Zr2CN (space group R-3m, No. 166) by r2SCAN meta-GGA => density of states at the Fermi energy 0.25 per eV per atom
Al4CoLaSi2 (space group P4/mmm, No. 123) by r2SCAN meta-GGA => density of states at the Fermi energy 0.22 per eV per atom
BeCoNpP2 (space group I-4m2, No. 119) by r2SCAN meta-GGA => density of states at the Fermi energy 0.50 per eV per atom
Ga5Co10Mn4V (space group R-3m, No. 166) by r2SCAN meta-GGA => density of states at the Fermi energy 0.48 per eV per atom